Crystal; System; Theory; Remark; Result
bare WC(0001), ending in W; (cyclopentadienyl)tris(dimethylamido)hafnium adsorbed, 0.88 nm² cell; r2SCAN+rVV10; -; "difference in cell dipole moment, after minus before adsorption (positive if its positive end points outward) 0.99 e Å; adsorbate-induced work function shift -2.05 eV; ZPVE contribution to the adsorption energy 0.02 eV; harmonic adsorption entropy at 250 °C and 1 bar -315 J/(mol K)"
TiN(111) terminated by a full O overlayer where the next N plane would sit, with one H per three O; bis(acetylacetonato)dioxomolybdenum adsorbed, simulation cell cross-section 1.62 nm²; r2SCAN+rVV10; includes a rearrangement of the surface; "difference in cell dipole moment, after minus before adsorption (positive if its positive end points outward) 0.19 e Å; adsorbate-induced work function shift -0.21 eV; ZPVE contribution to the adsorption energy 0.02 eV; harmonic adsorption entropy at 250 °C and 1 bar -243 J/(mol K)"
amorphous WO3 with 4.1 OH per nm² (a model of tungsten's native oxide), carrying the product of MoO2(acac)2 → MoO2(acac)* + acac*; H2 adsorbed, simulation cell cross-section 1.46 nm²; r2SCAN+rVV10; "one patch of a glass that a learned potential made; the precursor's own reaction is doubtful"; "difference in cell dipole moment, after minus before adsorption (positive if its positive end points outward) -0.02 e Å; ZPVE contribution to the adsorption energy 0.05 eV; harmonic adsorption entropy at 250 °C and 1 bar -70 J/(mol K)"
Si(110), with one H on each top Si atom; RuO4 adsorbed, 1.25 nm² cell; r2SCAN+rVV10; "a lower, reacted state exists; an electron probably moves on adsorption"; "difference in cell dipole moment, after minus before adsorption (positive if its positive end points outward) -0.22 e Å; ZPVE contribution to the adsorption energy 0.00 eV; harmonic adsorption entropy at 250 °C and 1 bar -131 J/(mol K)"
bare Ru(0001); "H2 adsorbed on a full inhibitor layer of methanethiol (bound by MeSH → CH3S* + ½ H2; 6.3 per nm²), 1.57 nm² cell"; r2SCAN+rVV10; -; "difference in cell dipole moment, after minus before adsorption (positive if its positive end points outward) 0.10 e Å; adsorbate-induced work function shift -0.13 eV; ZPVE contribution to the adsorption energy 0.08 eV; harmonic adsorption entropy at 250 °C and 1 bar -90 J/(mol K)"
OH-terminated amorphous HfO2 (6.7 OH nm⁻²); "H2O adsorbed on a full inhibitor layer of butyltrihydroxysilane (bound by Si(nBu)(OH)3 + OH* → SiC4H11O3* + H2O; 4.2 per nm²), simulation cell cross-section 1.19 nm²"; r2SCAN+rVV10; "one patch of a glass that a learned potential made; the reference surface relaxed to a lower form"; "difference in cell dipole moment, after minus before adsorption (positive if its positive end points outward) -0.01 e Å; ZPVE contribution to the adsorption energy 0.12 eV; harmonic adsorption entropy at 250 °C and 1 bar -151 J/(mol K)"
pristine Cu(111); tris(acetylacetonato)ruthenium adsorbed, simulation cell cross-section 1.48 nm²; r2SCAN+rVV10; a lower, reacted state exists; "difference in cell dipole moment, after minus before adsorption (positive if its positive end points outward) 1.16 e Å; adsorbate-induced work function shift -1.41 eV; ZPVE contribution to the adsorption energy -0.07 eV; harmonic adsorption entropy at 250 °C and 1 bar -253 J/(mol K)"
amorphous SiO2 with 4.1 F per nm²; bis(ethylbenzene)molybdenum adsorbed, 1.45 nm² cell; r2SCAN+rVV10; "one patch of a glass that a learned potential made; the slab has a lower form"; "difference in cell dipole moment, after minus before adsorption (positive if its positive end points outward) 0.10 e Å; ZPVE contribution to the adsorption energy 0.02 eV"
GaN(0001) surface terminated by OH on three quarters of the top Ga and by H2O on the remaining quarter; MoCl5 adsorbed, simulation cell cross-section 1.05 nm²; r2SCAN+rVV10; "a lower, reacted state exists; includes a surface proton's move; the polar slab has an unscreened field; the slab has a lower form"; "difference in cell dipole moment, after minus before adsorption (positive if its positive end points outward) -1.02 e Å; ZPVE contribution to the adsorption energy 0.02 eV; harmonic adsorption entropy at 250 °C and 1 bar -227 J/(mol K)"
pristine Co(0001); trichloro(cyclopentadienyl)hafnium adsorbed, simulation cell cross-section 0.84 nm²; r2SCAN+rVV10; -; "difference in cell dipole moment, after minus before adsorption (positive if its positive end points outward) 0.56 e Å; adsorbate-induced work function shift -1.20 eV; ZPVE contribution to the adsorption energy 0.00 eV; harmonic adsorption entropy at 250 °C and 1 bar -199 J/(mol K)"
distorted bare cubic TaN(100) surface; aniline adsorbed, simulation cell cross-section 1.54 nm²; r2SCAN+rVV10; "a structure isn't fully relaxed; the ideal slab's distortion is peculiar to this cell"; "difference in cell dipole moment, after minus before adsorption (positive if its positive end points outward) 0.16 e Å; adsorbate-induced work function shift -0.21 eV; ZPVE contribution to the adsorption energy -0.04 eV; harmonic adsorption entropy at 250 °C and 1 bar -209 J/(mol K)"
hydroxylated monoclinic ZrO2(-111), with 4.5 bridging OH per nm², carrying the product of O-H* + RuCpEt(CO)2 → O-RuEt(CO)2* + CpH; H2 adsorbed, simulation cell cross-section 1.33 nm²; r2SCAN+rVV10; the reference surface relaxed to a lower form; "difference in cell dipole moment, after minus before adsorption (positive if its positive end points outward) 0.00 e Å; ZPVE contribution to the adsorption energy 0.05 eV; harmonic adsorption entropy at 250 °C and 1 bar -68 J/(mol K)"
β-Si3N4(0001) with Cl and NH coverages of 6.0 and 6.0 nm⁻²; bis(cyclopentadienyl)ruthenium adsorbed, simulation cell cross-section 1.50 nm²; r2SCAN+rVV10; -; "difference in cell dipole moment, after minus before adsorption (positive if its positive end points outward) 0.08 e Å; ZPVE contribution to the adsorption energy 0.02 eV; harmonic adsorption entropy at 250 °C and 1 bar -158 J/(mol K)"
pristine Ir(111); tetrakis(dimethylamido)hafnium adsorbed, simulation cell cross-section 1.02 nm²; r2SCAN+rVV10; -; "difference in cell dipole moment, after minus before adsorption (positive if its positive end points outward) 0.93 e Å; adsorbate-induced work function shift -1.66 eV; ZPVE contribution to the adsorption energy 0.11 eV; harmonic adsorption entropy at 250 °C and 1 bar -310 J/(mol K)"
pristine Mo(110); "H2 adsorbed on a full inhibitor layer of iodoethane (bound by EtI → C2H5* + I*; 2.6 per nm²), simulation cell cross-section 1.54 nm²"; r2SCAN+rVV10; -; "difference in cell dipole moment, after minus before adsorption (positive if its positive end points outward) 0.00 e Å; adsorbate-induced work function shift 0.00 eV; ZPVE contribution to the adsorption energy 0.03 eV; harmonic adsorption entropy at 250 °C and 1 bar -52 J/(mol K)"
bare C54-TiSi2(001); dimethylbis(methylcyclopentadienyl)hafnium adsorbed, 1.57 nm² cell; r2SCAN+rVV10; "includes a rearrangement of the surface; the slab has a lower form"; "difference in cell dipole moment, after minus before adsorption (positive if its positive end points outward) 0.85 e Å; adsorbate-induced work function shift -0.99 eV; ZPVE contribution to the adsorption energy 0.01 eV; harmonic adsorption entropy at 250 °C and 1 bar -199 J/(mol K)"
clean, unfunctionalized surface of amorphous Al2O3; tricarbonyl(2,3-dimethylbutadiene)ruthenium adsorbed, simulation cell cross-section 1.11 nm²; r2SCAN+rVV10; one patch of a glass that a learned potential made; "difference in cell dipole moment, after minus before adsorption (positive if its positive end points outward) 0.76 e Å; ZPVE contribution to the adsorption energy 0.04 eV; harmonic adsorption entropy at 250 °C and 1 bar -219 J/(mol K)"
bare NiSi(010) surface, indexed in Pnma with b as the shortest axis; bis(ethylcyclopentadienyl)ruthenium adsorbed, simulation cell cross-section 1.13 nm²; r2SCAN+rVV10; "crowded by its periodic images; the adsorbed molecule has a nearly broken bond; the slab has a lower form"; "difference in cell dipole moment, after minus before adsorption (positive if its positive end points outward) 0.94 e Å; adsorbate-induced work function shift -1.49 eV; ZPVE contribution to the adsorption energy -0.06 eV; harmonic adsorption entropy at 250 °C and 1 bar -204 J/(mol K)"
clean NiAl(110); butanethiol adsorbed, simulation cell cross-section 0.92 nm²; r2SCAN+rVV10; -; "difference in cell dipole moment, after minus before adsorption (positive if its positive end points outward) 0.53 e Å; adsorbate-induced work function shift -1.03 eV; ZPVE contribution to the adsorption energy 0.03 eV; harmonic adsorption entropy at 250 °C and 1 bar -182 J/(mol K)"
bare W(110); "H2O adsorbed on a full inhibitor layer of ethanethiol (bound by EtSH → C2H5S* + ½ H2; 6.1 per nm²), 1.48 nm² cell"; r2SCAN+rVV10; -; "difference in cell dipole moment, after minus before adsorption (positive if its positive end points outward) 0.11 e Å; adsorbate-induced work function shift -0.14 eV; ZPVE contribution to the adsorption energy 0.03 eV; harmonic adsorption entropy at 250 °C and 1 bar -78 J/(mol K)"
Cu2O(100) with 5.6 bridging OH per nm² (a model of copper's native oxide), carrying the product of O-H* + Ru(dmpd)2 → O-Ru(dmpd)* + Hdmpd; H2 adsorbed, simulation cell cross-section 1.43 nm²; r2SCAN+rVV10; "a bond of the adsorbed molecule is much longer than in the gas; the precursor's own reaction is doubtful; the reference surface relaxed to a lower form"; "difference in cell dipole moment, after minus before adsorption (positive if its positive end points outward) 0.03 e Å; ZPVE contribution to the adsorption energy 0.14 eV; harmonic adsorption entropy at 250 °C and 1 bar -127 J/(mol K)"
bare Rh(111); bis(ethylcyclopentadienyl)ruthenium adsorbed, 0.99 nm² cell; r2SCAN+rVV10; "crowded by its periodic images; r2SCAN+rVV10's magnetism here may be an artefact; the adsorbed molecule has a nearly broken bond"; "difference in cell dipole moment, after minus before adsorption (positive if its positive end points outward) 0.92 e Å; adsorbate-induced work function shift -1.69 eV; ZPVE contribution to the adsorption energy -0.15 eV; harmonic adsorption entropy at 250 °C and 1 bar -202 J/(mol K)"
hydroxylated wurtzite ZnO(0001), with 5.6 bridging OH per nm²; (cyclopentadienyl)tris(dimethylamido)hafnium adsorbed, 1.08 nm² cell; r2SCAN+rVV10; "a lower, reacted state exists; includes a rearrangement of the surface; the adsorbed molecule has a nearly broken bond; the polar slab has an unscreened field"; "difference in cell dipole moment, after minus before adsorption (positive if its positive end points outward) -1.00 e Å; ZPVE contribution to the adsorption energy 0.14 eV; harmonic adsorption entropy at 250 °C and 1 bar -288 J/(mol K)"
OH-terminated amorphous InGaZnO4 (6.9 OH nm⁻²); MoOCl4 adsorbed, simulation cell cross-section 1.16 nm²; r2SCAN+rVV10; "includes a rearrangement of the surface; one patch of a glass that a learned potential made; the adsorbed molecule has a nearly broken bond; the slab has a lower form"; "difference in cell dipole moment, after minus before adsorption (positive if its positive end points outward) -0.67 e Å; ZPVE contribution to the adsorption energy 0.03 eV; harmonic adsorption entropy at 250 °C and 1 bar -187 J/(mol K)"